| formula | symmetry | case | functional | remark | result |
|---|---|---|---|---|---|
| surface-hydroxylated bixbyite-structured In₂O₃(111) bearing 3.4 bridge-bonded OH per nm² | - | C atom (in C2H6In; bonded to 3 H and In; C-In 2.17 Å) of the adsorbed product of the step O-H* + InMe3 → O-InMe2* + CH4, at a coverage of 0.56/nm² | PBEsol ΔSCF on r2SCAN+rVV10 geometries | not checked against measurements; the product may have lower forms | core-level C 1s binding-energy shift (relative to C bonded to 3 H and In in gaseous InMe3) -1.04 eV |
| polar-oriented GaN with Si₃N₄ overlayers | - | N atom (bonded to 3 Si at 1.68 to 1.81 Å; 2.8 Å from the defect's centre; 5.1 Å into the amorphous Si3N4 from the interface at the Ga face (0001) of GaN) at an N dangling bond (backed by two Si) (charge -1; 3.2 Å into the amorphous Si3N4 from the interface at the Ga face (0001) of GaN) in a stack | HSE06 ΔSCF | atoms' shifts narrowly missed their lab check; one small model of the interface; the defect has rebonded away from its first site; includes this model's interface dipole | core-level N 1s binding-energy shift (relative to the mean line inside the GaN without the defect) -0.18 eV |
| silicon (100) surface in the 2×1 reconstruction with one fluorine atom bonded to each dimer atom | - | Ta atom (in C8H24N4Ta; bonded to 4 N, and to F of the surface) of reacted Ta(NMe2)5 (split into C8H24FN4Ta (with F from the slab, with no bond to the surface) and C2H6N (on Si)), at a coverage of 0.85/nm² | r2SCAN+rVV10 | other products may be lower | shortest bond length Ta-N 1.97 Å; longest bond length Ta-N 2.04 Å; bond length Ta-F (to the surface) 1.95 Å; height above the adsorbate-free surface's top heavy atom 2.7 Å |
| OH-terminated α-cristobalite SiO₂(101) with 4.9 single Si-OH groups per nm² | - | band of the O-H stretch of hydrogen-bonded OH bonded to Si (the higher in wavenumber of 2 such; one mode per cell) at the reacting site after the step Hf-O-H* + GaMe3 → Hf-O-GaMe2* + CH4 (earlier: HfCl4 binds at O-H and loses Cl as HCl, then H2O replaces the grafted group's Cl with OH, releasing HCl (three times)), slab model with a cell area of 1.6 nm² | GGA-PBEsol | the product may have lower forms | mean length of the stretching bonds 1.001 Å |
| copper(I) oxide | Pn3̄m, no. 224 | Mg substitutional on Cu (MgCu), M_tot = 1 μ_B at q = 0, M_tot = 0 μ_B at q = -1, metastable state at q = -1 | HISS | it has rearranged away from the named sites; such values missed their lab check | relaxation energy (charge 0, from the geometry of charge -1) 0.31 eV |
| bare Rh(111) | - | Cl atom (in Cl3Si; bonded to Si, and to Rh of the surface; one of 2 alike) of the adsorbed product of the step SiCl4 → SiCl3* + Cl*, coverage 1.01 per nm² | RPBE ΔSCF on r2SCAN+rVV10 geometries | not checked against measurements; the product may have lower forms | core-level Cl 2p3/2 binding-energy shift (relative to Cl bonded to Si in gaseous SiCl4, after adding the adsorbate-free surface's work function) -2.57 eV |
| zircon (ZrSiO₄) | - | B substitutional on Si (BSi) | r²SCAN | - | Bader charge of the B atom (defect charge +1) 2.44 e; Bader charge of the B atom (defect charge -1) 2.43 e |
| reaction of Si(NHSiH₃)(OH)₂-NHSiH₃ (cluster model of silicon nitride) with HO₂⁻ in water that cleaves the Si-N bond of the cluster while leaving the O-O bond of HO₂⁻ intact | - | 3 added explicit waters, c(etchant) = 1 mol/L, along the associative path | LC-ωPBE-D3(BJ)/SMD//B3LYP-D4 | this method missed its lab check | Gibbs energy of the product complex relative to the separated reactants (25 °C) -17.4 kJ/mol |
| Ga vacancy with added H near the interface of amorphous HfO₂ on amorphous InGaZnO₄ | - | in the amorphous InGaZnO₄, 1.0 Å away from interface 1 | HSE | one site in one model; includes a wider rearrangement of the stack; an unsure charge correction; a broken-symmetry spin state; its depth differs with its charge; not checked against measurements | binding energy (positive if bound) relative to a free H atom (charge +1 before and after) 5.27 eV |
| yttrium at the coincidence-lattice interface of copper (111) with the aluminum-terminated (0001) face of α-phase Al₂O₃ | - | lowest-energy interstitial site, 1 solute per 0.72 nm², 13:4 surface-cell coincidence, twist 13.9°, Al₂O₃ strain -4.2% and -4.2% | r²SCAN | not checked against measurements; an idealized interface, with no sites tried inside the Al2O3; the cell's two interfaces act on each other across the thin layer; a lower, rearranged form isn't counted | segregation energy from a substitutional site in bulk Cu (negative if bound) -1.98 eV |
| 0.25 ML O(hcp)/Ru(0001)-(2×2) | - | C atom (in a molecule with no bond to the surface; bonded to 3 H and Si; C-Si 1.87 Å) of intact adsorbed SiMe3(OEt), at a coverage of 0.99/nm² | r2SCAN ΔSCF on r2SCAN+rVV10 geometries | its lab check passed, but had no case like this | core-level C 1s binding energy (from the Fermi level, calibrated to one measured line) 283.74 eV |
| hydroxyl-terminated wurtzite ZnO(0001) with bridging OH at a surface density of 5.6 nm⁻² | - | Al atom (in C4H10Al; bonded to 2 C, and to 2 O of the surface) of reacted AlEt3 (split into C4H10Al (on O) and C2H5 (on Zn)), at a coverage of 0.92/nm² | HSE06 ΔSCF on r2SCAN+rVV10 geometries | not checked against measurements; the slab has an unscreened polarization field; other products may be lower | core-level Al 2p3/2 binding-energy shift (relative to Al bonded to 3 C in gaseous AlEt3) -2.57 eV |
| the aqueous cleavage of the Si-N bond of SiF3-NHSiH3 (a cluster model of silicon nitride) by F⁻ | - | 6 further explicit waters, etchant at 1 mol/L, associative path | ωB97M-V/SMD//B3LYP-D4 | this method missed its lab check | Gibbs energy of the reactant complex relative to the separated reactants (25 °C) 9.4 kJ/mol; Gibbs energy of the first transition state relative to the separated reactants (Si-F forms, 25 °C) 20.8 kJ/mol; Gibbs energy of the first intermediate relative to the separated reactants (adduct, 25 °C) -36.0 kJ/mol; Gibbs energy of the second transition state relative to the separated reactants (Si-O forms, 25 °C) -10.6 kJ/mol; Gibbs energy of the second intermediate relative to the separated reactants (adduct, 25 °C) -12.2 kJ/mol; Gibbs energy of the third transition state relative to the separated reactants (H transfer, 25 °C) -0.4 kJ/mol |
| the third transition state in the aqueous oxidation of the In-P bond of In(OH)2(H2O)-PH2 (a cluster model of InP) by H2O2 | - | 3 further explicit waters, etchant at 1 mol/L, multistep oxidation; at this point: In-O forms and 2 H transfers | B3LYP-D4/C-PCM | - | In-P distance (bond to the leaving group) 2.556 Å; magnitude of the imaginary frequency 435 cm-1; In-O distance (forming bond) 2.552 Å; angle between the forming bond and the bond to the leaving group 76 degrees |
| S diffusion in bulk fcc Au | - | - | RPBE | the same calculation in r2SCAN missed its lab check | energy of the substitutional S above the most stable state of S there 0.00 eV; energy of the pair of substitutional S and a vacancy on Au sites above the most stable state of S there 0.04 eV; energy of the S interstitial or interstitialcy above the most stable state of S there 0.95 eV |
| gaseous TiCl(OMe) | - | name: chloro(methoxo)titanium | binary-encounter-Bethe (BEB) theory on G0W0 levels//ωB97X-D3(BJ) | not checked against measurements | total electron-impact ionization cross section at 8 eV 0.0487 Å²; total electron-impact ionization cross section at 10 eV 0.276 Å²; total electron-impact ionization cross section at 12 eV 0.794 Å²; total electron-impact ionization cross section at 15 eV 2.46 Å²; total electron-impact ionization cross section at 20 eV 5.19 Å²; total electron-impact ionization cross section at 30 eV 8.86 Å² |
| InGaZnO4 (R3m) with Te on 11.1% of the Ga sites (1.4×10²¹ cm⁻³) | - | crystal with Ga and Zn in separate layers, periodic array of neutral dopants, at the undoped r2SCAN lattice, site symmetry m, no spin-orbit coupling | HSE06 on r2SCAN geometries | not checked against measurements; another form is close in energy, and other methods may prefer it; one dopant per cell can't show mixed charge states | number of free carriers per dopant in the host's bands 0.00 |
| InAs (F-43m) with Ca on 1.56% of the In sites (2.8×10²⁰ cm⁻³) | - | periodic array of neutral dopants, at the undoped r2SCAN+rVV10 lattice | r²SCAN | not checked against measurements | change from spin-orbit coupling in the Fermi level's depth in the band (undoped host with as many holes in rigid bands) 0.083 eV |
| trivalent silicon defect bonded to three carbon atoms near the interface of SiO₂ on the polar faces of 4H-SiC | - | 0.8 Å into the 4H-SiC from interface 1, the Si face, (0001), of 4H-SiC against SiO2, total charge 0, reaction: Si-H → bare Si + H on a nearby anion | HISS | one path at one site in one model; the same calculation in HSE06 missed its lab check | forward barrier 3.30 eV; reverse barrier 0.11 eV; reaction energy (final less initial state) 3.19 eV |
| pristine β-Si₃N₄(0001) | - | C atom (bonded to 3 H and N; C-N 1.47 Å; one of 9 alike) of intact adsorbed Ta(NMe2)5, at a coverage of 0.67/nm² | HSE06 ΔSCF on r2SCAN+rVV10 geometries | not checked against measurements; the surface is metastable, as it has a lower form; at best metastable, as a reacted form is lower | core-level C 1s binding-energy shift (relative to C bonded to 3 H and N in gaseous Ta(NMe2)5) 0.92 eV |
| amorphous Ga-Zn mixed oxide with a molar Ga-to-Zn ratio of 1:2 | - | O atom (bonded to 1 Ga and 3 Zn; 2.96 Å from the defect) at an O vacancy (charge 0; the missing O was bonded to 1 Ga and 3 Zn; nearest metals Zn at 1.7 Å, Zn at 1.8 Å, Zn at 1.9 Å, Ga at 3.0 Å and Zn at 3.2 Å) | LAK on r2SCAN geometries | such values missed their lab check; a learned potential made the glass; includes a lasting rearrangement of the glass | quadrupole coupling C_Q of ¹⁷O 3.98 MHz |
| amorphous In-Zn mixed oxide with a molar In-to-Zn ratio of 1:2 | - | O atom (bonded to 2 In and 2 Zn; 2.63 Å from the defect) at an O vacancy holding two H (charge +2; as one H on metal and a hydroxyl; the missing O was bonded to 2 In and 2 Zn; nearest metals In at 2.1 Å, Zn at 2.1 Å, Zn at 2.4 Å, In at 2.8 Å and Zn at 3.0 Å) | LAK on r2SCAN geometries | such values missed their lab check; a learned potential made the glass | quadrupole coupling C_Q of ¹⁷O 2.09 MHz |
| N-terminated rock-salt TaN(111) / hcp Ru(0001) junction | - | stack given from the bottom upwards, 3:4 matched surface cells, coherency strain up to 0.2%, azimuthal misorientation 30° between successive crystals' close-packed rows | LAK + Landauer transport | the same calculation in r2SCAN missed its lab check on sharp joins of pure metals; an idealized interface; a layer is distorted or partly rebuilt | specific resistance 7.44 fΩ m²; mean electron reflection probability (incident from the lower TaN) 92.6 %; mean electron reflection probability (incident from the upper Ru) 92.6 %; Landauer conductance per area 0.1244 ×10¹⁵ S/m² |
| glassy InGaZnO₄ | - | H atom (neighbours Zn at 1.73 Å (which has 4 O), In at 1.77 Å (4 O); nearest O at 2.38 and 2.48 Å) at an O vacancy with one H 2.7 Å away (charge -1; as H on metal; the missing O was bonded to 1 In and 2 Zn; the metals nearest to the vacant site are Zn at 1.2 Å, Zn at 1.8 Å, In at 2.3 Å, Ga at 2.9 Å and Ga at 2.9 Å) | LAK on r2SCAN geometries | such values missed their lab check, which had only other elements; a learned potential made the glass; metals trap two of the electrons, and in HSE06 such forms are almost never as stable as charge +1 | quadrupole coupling C_Q of ²H 0.088 MHz; field-gradient asymmetry η 0.06 |
| borophosphosilicate glass with a 3:2:14 molar ratio of boron to phosphorus to silicon (model composition Si₂₈B₆P₄O₇₅) | - | reaction B-O + H2S → B-SH + H-O of one molecule with one B-O bond, one site selected for a low-lying product, d(B–O) = 1.36 Å, ∠B–O–Si = 149°, attacked B with 3 O neighbors, leaving O with 1 B and 1 Si | r2SCAN+rVV10 | not checked against measurements; the glass is a bond-switching model | energy of the molecule beside the bond before it reacts (relative to the free gas and the empty glass) -0.34 eV |
| Mo-site Zr in amorphous MoN | - | averaged over sites | PBEsol on r2SCAN geometries | not checked against measurements; a learned potential made the glass; the glass settled further at some sites | substitution energy (against bulk Zr and bulk Mo) -1.85 eV |
| vacant O site in amorphous Ga–Zn oxide (Ga:Zn = 5:1) | - | 174-atom model no. 4 | DD-PBE0 + transition-state theory with r2SCAN prefactors | a learned potential made the glass; not checked against measurements; corrected for the glass's own relaxation | activation energy of the defect's diffusivity (charge +2, 100 to 400 °C) 1.67 eV; log10 of the diffusivity's Arrhenius prefactor in cm²/s (charge +2, 100 to 400 °C) -1.4 |
| wurtzite gallium(III) nitride | - | Mn–Si defect pair (MnGa–SiGa), charge +1, spin 2, about Cs symmetry, nucleus: Ga with 4 N at 1.94 to 1.95 Å, 3.2 Å from the atom with the most spin, mean of 2 alike | PBEsol on HSE06 geometries | - | net spin on the atom (in its Voronoi cell) 0.014 electrons |
| normal spinel magnesium aluminum oxide | - | Pt substitutional on Mg (PtMg) | DD-RSH-CAM | - | distance from the Pt atom to its nearest neighbour, O (charge +4) 1.84 Å; displacement of the Pt atom from the lattice site (charge +4) 0.71 Å; distance from the Pt atom to its nearest neighbour, O (charge +3) 1.85 Å; displacement of the Pt atom from the lattice site (charge +3) 0.57 Å; distance from the Pt atom to its nearest neighbour, O (charge +1) 2.01 Å; displacement of the Pt atom from the lattice site (charge +1) 0.00 Å |
| Si-C bond rupture in the SiF₃-CH₂Cl model cluster by HF₂⁻(aq), representing a pristine or plasma-processed low-k film | - | 3 added explicit waters, c(etchant) = 1 mol/L, along the associative path | LC-ωPBE-D3(BJ)/SMD//B3LYP-D4 | this method missed its lab check; no saddle was found, so a constrained structure stands in for it | Gibbs energy of the first transition state relative to the separated reactants (Si-F forms, 25 °C) 31.9 kJ/mol |
| BP (F-43m) with Si on 1.56% of the B sites (6.7×10²⁰ cm⁻³) | - | periodic array of neutral dopants, at the undoped r2SCAN lattice, no spin-orbit coupling | LAK on r2SCAN geometries | not checked against measurements | Fermi level above the conduction band edge (undoped host with as many electrons in rigid bands) 0.188 eV; density of states at the Fermi level (undoped host with as many electrons in rigid bands) 5.4e+21 per eV per cm³ |
| subsurface P interstitial in Si-terminated C49-TiSi₂(021) | - | axes a < c < b, 1.2 P atoms/nm², most stable site 2.37 to 4.73 Å deep | r2SCAN+rVV10 on rescaled rev-vdW-DF2 geometries | the same calculation in rev-vdW-DF2 missed its lab check on pure metals; the real surface would probably be partly covered by its own adatoms; metastable, as a structure with a displaced host atom lies over 1 eV lower | absorption energy (P taken from gaseous PH3 minus 3/2 H2, negative if exothermic) 4.75 eV; energy relative to P on the surface 6.01 eV |